Calculated properties

* amorphous indium gallium zinc oxide with an atomic ratio of In:Ga:Zn = 1:4:1, Ga atom (with a share of the trapped electrons; neighbours O at 1.85, 1.89 and 1.91 Å; nearest metal Ga at 2.60 Å; 1.71 Å from the defect) at an O vacancy (charge 0; the missing O was bonded to 3 Ga; nearest metals Ga at 1.4 Å, Ga at 1.7 Å, Ga at 2.4 Å, Ga at 3.5 Å and In at 3.6 Å): r2SCAN ΔSCF (remark: not checked against measurements; a learned potential made the glass) Ga 2p binding energy relative to the average for gallium in the defect-free film -0.55 eV
* amorphous ternary oxide containing gallium and zinc in a mole ratio of 5 to 1, Ga atom (neighbours O at 1.89, 1.91, 1.93 and 2.09 Å; H at 1.62 Å; nearest metal Ga at 3.08 Å; 1.62 Å from the defect) at interstitial H (charge -1; as H on metal; nearest metals Ga at 1.6 Å, Ga at 2.3 Å, Ga at 2.8 Å, Ga at 2.9 Å and Zn at 3.0 Å): r2SCAN ΔSCF (remark: not checked against measurements; a learned potential made the glass; usually not the lowest form at this charge; without the cell's charged background, about 0.2 eV higher per unit of positive charge) Ga 2p binding energy relative to the average for gallium in the defect-free film -0.42 eV
* 3C-GaP, Ga-site Ag, charge -2, atom: Ga with 4 P at 2.30 to 2.38 Å, 3.8 Å from the defect: PBEsol ΔSCF on r2SCAN geometries (remark: such values missed their lab check, which had only other elements; one k-point can split like atoms by about 0.3 eV) Ga 2p core-level shift (CLS) referenced to the ideal bulk crystal -0.66 eV
* wurtzite GaN, Rh interstitial, charge -1, atom: Ga with 2 N at 1.87 to 1.91 Å and 1 Rh at 2.16 Å, 2.2 Å from the defect: r2SCAN ΔSCF (remark: such values missed their lab check, which had only other elements) Ga 2p core-level shift (CLS) referenced to the ideal bulk crystal -0.53 eV, Ga 2p initial-state CLS vs. defect-free bulk -0.12 eV, final-state contribution to the Ga 2p core-level shift relative to the perfect crystal -0.41 eV
* amorphous ternary oxide containing indium and gallium in a mole ratio of 1 to 5, Ga atom (with a share of the trapped electrons; neighbours O at 1.85, 1.86 and 1.92 Å; nearest metal Ga at 2.44 Å; 4.18 Å from the defect) at interstitial H (charge -1; as a hydroxyl; nearest metals Ga at 2.6 Å, Ga at 2.6 Å, Ga at 2.7 Å, Ga at 2.8 Å and Ga at 3.0 Å): r2SCAN ΔSCF (remark: not checked against measurements; a learned potential made the glass; metals trap two of the electrons, and in HSE06 such forms are almost never as stable as charge +1; includes a lasting rearrangement of the glass; without the cell's charged background, about 0.2 eV higher per unit of positive charge) Ga 2p binding energy relative to the average for gallium in the defect-free film -0.49 eV
* Al2O3 on Al0.25Ga0.75N(0001), Ga atom (bonded to 1 O at 1.85 Å and 2 N at 1.89 Å; 2.3 Å from the defect's centre; 0.8 Å into the Al0.25Ga0.75N from the interface at the Ga face (0001) of Al0.25Ga0.75N) at an N vacancy with added F (charge +2; 1.4 Å into the Al0.25Ga0.75N from the interface at the Ga face (0001) of Al0.25Ga0.75N) in a stack: r2SCAN ΔSCF on HSE06 geometries (remark: atoms' shifts narrowly missed their lab check; one small model of the interface; the glass has partly ordered) Ga 2p core-level shift relative to the mean binding energy inside defect-free Al<sub>0.25</sub>Ga<sub>0.75</sub>N 2.18 eV
* a-InGaZnO<sub>4</sub> (cooling rate 3 K/ps), Ga atom (with a share of the trapped electrons; neighbours O at 1.90, 1.98 and 1.98 Å; nearest metal Zn at 2.42 Å; 1.75 Å from the defect) at an O vacancy with one H 2.2 Å away (charge -1; as H on metal; the missing O was bonded to 1 In, 1 Ga and 2 Zn; the metals nearest to the vacant site are Ga at 1.7 Å, Zn at 1.8 Å, Zn at 2.3 Å, In at 2.4 Å and Zn at 2.9 Å): r2SCAN ΔSCF (remark: not checked against measurements; a learned potential made the glass; metals trap two of the electrons, and in HSE06 such forms are almost never as stable as charge +1; without the cell's charged background, about 0.2 eV higher per unit of positive charge) Ga 2p binding energy relative to the average for gallium in the defect-free film -0.33 eV
* amorphous indium gallium zinc oxide with an atomic ratio of In:Ga:Zn = 3:2:1, Ga atom (neighbours O at 1.88, 1.94, 1.99, 2.14 and 2.19 Å; H at 1.73 Å; nearest metal In at 2.89 Å; 1.73 Å from the defect) at interstitial H (charge -1; as H on metal; nearest metals Ga at 1.7 Å, Ga at 1.9 Å, Ga at 2.8 Å, Ga at 2.9 Å and In at 3.3 Å): LAK ΔSCF on r2SCAN geometries (remark: not checked against measurements; a learned potential made the glass; usually not the lowest form at this charge; without the cell's charged background, about 0.2 eV higher per unit of positive charge) Ga 2p binding energy relative to the average for gallium in the defect-free film -0.31 eV
* amorphous indium gallium zinc oxide with an atomic ratio of In:Ga:Zn = 1:2:1, Ga atom (neighbours O at 1.89, 1.90, 1.92, 1.93 and 1.94 Å; nearest metal Ga at 3.03 Å; 2.58 Å from the defect) at interstitial H (charge +1; as a hydroxyl; nearest metals Ga at 2.3 Å, Ga at 2.6 Å, In at 2.7 Å, Ga at 2.8 Å and In at 3.0 Å): LAK ΔSCF on r2SCAN geometries (remark: not checked against measurements; a learned potential made the glass; without the cell's charged background, about 0.2 eV higher per unit of positive charge) Ga 2p binding energy relative to the average for gallium in the defect-free film 0.06 eV
* amorphous ternary oxide containing indium and gallium in a mole ratio of 1 to 1, Ga atom (with a share of the trapped electrons; neighbours O at 1.93, 1.96 and 2.00 Å; nearest metal In at 2.80 Å; 1.57 Å from the defect) at an O vacancy (charge 0; the missing O was bonded to 3 In and 1 Ga; nearest metals Ga at 1.6 Å, In at 2.1 Å, In at 2.6 Å, In at 2.6 Å and Ga at 3.6 Å): HSE06 ΔSCF on r2SCAN geometries (remark: not checked against measurements; a learned potential made the glass) Ga 2p binding energy relative to the average for gallium in the defect-free film -0.11 eV
* Si<sub>3</sub>N<sub>4</sub>/GaN system (polar GaN orientations), Ga atom (bonded to 4 N at 1.94 to 1.97 Å; 3.6 Å from the defect's centre; 4.0 Å into the GaN from the interface at the N face (000-1) of GaN) at interstitial H (charge +1; 5.2 Å into the GaN from the interface at the N face (000-1) of GaN) in a stack: HSE06 ΔSCF (remark: atoms' shifts narrowly missed their lab check; one small model of the interface) Ga 2p core-level shift relative to the mean binding energy inside defect-free GaN 0.53 eV
* SiO<sub>2</sub> on (1-100)-oriented GaN, Ga atom (bonded to 3 N at 1.91 to 1.95 Å; 1.9 Å from the defect's centre; 3.5 Å into the GaN from the interface) at an N vacancy (charge +1; 4.4 Å into the GaN from the interface) in a stack: r2SCAN ΔSCF on HSE06 geometries (remark: atoms' shifts narrowly missed their lab check; one small model of the interface) Ga 2p BE shift vs. the same atom without the defect 0.59 eV
* amorphous SiO2 on β-Ga2O3(-201), Ga atom (bonded to 1 H at 1.60 Å and 3 O at 1.81 to 1.88 Å; bonded to the added H; 0.6 Å into the β-Ga2O3 from the interface) at interstitial H (charge -1; 1.1 Å into the β-Ga2O3 from the interface) in a stack: r2SCAN ΔSCF on HSE06 geometries (remark: atoms' shifts narrowly missed their lab check; one small model of the interface; includes a wider rearrangement of the stack; a lower structure may be missing) Ga 2p core-level binding-energy shift vs. the mean line in undefected β-Ga<sub>2</sub>O<sub>3</sub> -0.55 eV
* zinc-blende GaSb (space group F-43m), S on Sb's site, charge +1, atom: Ga with 1 S at 2.54 Å and 3 Sb at 2.67 Å, 2.5 Å from the defect: PBEsol ΔSCF on r2SCAN geometries (remark: such values missed their lab check, which had only other elements; one k-point can split like atoms by about 0.3 eV) Ga 2p core-level shift (CLS) referenced to the ideal bulk crystal 0.52 eV
* Si<sub>3</sub>N<sub>4</sub>/Al<sub>0.25</sub>Ga<sub>0.75</sub>N system (polar Al<sub>0.25</sub>Ga<sub>0.75</sub>N orientations), Ga atom (bonded to 3 N at 1.95 to 1.97 Å; 1.7 Å from the defect's centre; 0.6 Å into the Al0.25Ga0.75N from the interface at the metal face (0001) of Al0.25Ga0.75N) at an N vacancy (charge +1; 1.2 Å into the amorphous Si3N4 from the interface at the metal face (0001) of Al0.25Ga0.75N) in a stack: HSE06 ΔSCF (remark: atoms' shifts narrowly missed their lab check; one small model of the interface) Ga 2p BE shift vs. the same atom without the defect 0.74 eV
* Al<sub>2</sub>O<sub>3</sub> on (110)-oriented In<sub>0.5</sub>Ga<sub>0.5</sub>As, Ga atom (bonded to 1 F at 2.02 Å and 3 As at 2.43 to 2.50 Å; bonded to the added F; 1.4 Å into the In0.5Ga0.5As from the interface) at a Ga dangling bond (backed by three As) with added F (charge 0; 0.6 Å into the In0.5Ga0.5As from the interface) in a stack: HSE06 ΔSCF (remark: atoms' shifts narrowly missed their lab check; one small model of the interface; the alloy is an ordered stand-in) Ga 2p core-level shift relative to the mean binding energy inside defect-free In<sub>0.5</sub>Ga<sub>0.5</sub>As 0.35 eV
* amorphous indium gallium zinc oxide with an atomic ratio of In:Ga:Zn = 3:1:1, Ga atom (neighbours O at 1.82, 1.88 and 1.92 Å; H at 1.62 Å; nearest metal Ga at 3.09 Å; 1.62 Å from the defect) at an O vacancy holding two H (charge +2; as one H on metal and a hydroxyl; the missing O was bonded to 2 In and 1 Ga; nearest metals Ga at 1.7 Å, In at 2.3 Å, In at 2.9 Å, In at 3.3 Å and Zn at 3.4 Å): HSE06 ΔSCF on r2SCAN geometries (remark: not checked against measurements; a learned potential made the glass; includes a lasting rearrangement of the glass; without the cell's charged background, about 0.2 eV higher per unit of positive charge) Ga 2p binding energy relative to the average for gallium in the defect-free film 0.71 eV
* a-HfO<sub>2</sub> on a-InGaZn<sub>4</sub>O<sub>7</sub>, Ga atom (bonded to 4 O at 1.82 to 1.93 Å; 2.8 Å from the defect's centre; 0.8 Å into the amorphous InGaZn4O7 from the interface) at an O vacancy (charge +2; 0.6 Å into the amorphous InGaZn4O7 from the interface) in a stack: r2SCAN ΔSCF on HSE06 geometries (remark: atoms' shifts narrowly missed their lab check; one small model of the interface; includes a wider rearrangement of the stack) Ga 2p BE shift vs. the same atom without the defect 0.15 eV
* amorphous In-Ga-Zn oxide (In:Ga:Zn = 1:3:2), Ga atom (neighbours O at 1.90, 1.95, 1.98 and 2.03 Å; H at 1.69 Å; nearest metal Zn at 2.82 Å; 1.69 Å from the defect) at an O vacancy with one H 3.9 Å away (charge -1; as H on metal; the missing O was bonded to 1 Ga and 3 Zn; the metals nearest to the vacant site are Ga at 1.6 Å, Zn at 1.6 Å, Ga at 2.0 Å, Ga at 3.2 Å and Ga at 3.3 Å): r2SCAN ΔSCF (remark: not checked against measurements; a learned potential made the glass; it may ionize in a larger cell; metals trap two of the electrons, and in HSE06 such forms are almost never as stable as charge +1; without the cell's charged background, about 0.2 eV higher per unit of positive charge) Ga 2p binding energy relative to the average for gallium in the defect-free film 0.02 eV
* zinc-blende GaAs (space group F-43m), Ga on As's site next to Te on As's site, charge -1, atom: Ga with 4 Ga at 2.35 to 2.36 Å, part of the defect: PBEsol ΔSCF on r2SCAN geometries (remark: such values missed their lab check, which had only other elements; one k-point can split like atoms by about 0.3 eV) Ga 2p core-level shift (CLS) referenced to the ideal bulk crystal -1.74 eV
* Al<sub>2</sub>O<sub>3</sub> on (0001)-oriented GaN, Ga atom (bonded to 1 O at 1.91 Å and 3 N at 1.95 to 1.97 Å; 5.2 Å from the defect's centre; 0.8 Å into the GaN from the interface at the Ga face (0001) of GaN) at a Ga vacancy (charge +3; 6.1 Å into the GaN from the interface at the Ga face (0001) of GaN) in a stack: r2SCAN ΔSCF on HSE06 geometries (remark: atoms' shifts narrowly missed their lab check; one small model of the interface; the glass has partly ordered; atoms move off their sites) Ga 2p BE shift vs. the same atom without the defect 0.91 eV
* amorphous Ga<sub>2</sub>O<sub>3</sub> (a-Ga<sub>2</sub>O<sub>3</sub>), Ga atom (neighbours O at 1.81, 1.84, 1.85 and 1.87 Å; nearest metal Ga at 3.02 Å; 3.94 Å from the defect) at an O vacancy (charge +2; the missing O was bonded to 3 Ga; nearest metals Ga at 2.4 Å, Ga at 2.5 Å, Ga at 2.7 Å, Ga at 3.1 Å and Ga at 3.7 Å): HSE06 ΔSCF on r2SCAN geometries (remark: not checked against measurements; a learned potential made the glass; includes a lasting rearrangement of the glass; without the cell's charged background, about 0.2 eV higher per unit of positive charge) Ga 2p binding energy relative to the average for gallium in the defect-free film -0.36 eV
* amorphous ternary oxide containing gallium and zinc in a mole ratio of 1 to 1, Ga atom (neighbours O at 1.95, 1.96, 1.98 and 2.12 Å; H at 1.55 Å; nearest metal Ga at 2.82 Å; 1.55 Å from the defect) at interstitial H (charge -1; as H on metal; nearest metals Ga at 1.5 Å, Zn at 2.1 Å, Ga at 2.7 Å, Zn at 2.9 Å and Ga at 3.1 Å): r2SCAN ΔSCF (remark: not checked against measurements; a learned potential made the glass; usually not the lowest form at this charge; includes a lasting rearrangement of the glass; without the cell's charged background, about 0.2 eV higher per unit of positive charge) Ga 2p binding energy relative to the average for gallium in the defect-free film -0.23 eV
* Al<sub>0.25</sub>Ga<sub>0.75</sub>N/GaN(0001) with the Al<sub>0.25</sub>Ga<sub>0.75</sub>N coherently strained to the substrate, Ga atom (bonded to 4 N at 1.95 to 1.96 Å; 3.4 Å from the defect's centre; 4.2 Å into the Al0.25Ga0.75N from the interface at the Ga face (0001) of GaN) (the higher in binding energy of 2 such) at interstitial H (charge +1; 5.3 Å into the Al0.25Ga0.75N from the interface at the Ga face (0001) of GaN) in a stack: r2SCAN ΔSCF on HSE06 geometries (remark: atoms' shifts narrowly missed their lab check; one small model of the interface; the alloy is an ordered stand-in) Ga 2p BE shift vs. the same atom without the defect 0.30 eV